Computed values

We ran r2SCAN+rVV10 on an adsorbed W monomer on Si(100)-(2×1) with one H at each end of every surface dimer (surface reaction allowed) (remark: this method missed its lab check; an atom lies within the surface; it reacts with the surface, and a lower structure may well be missing) and found that its adatom binding energy E_b, free-atom reference (positive = bound) is 3.97 eV.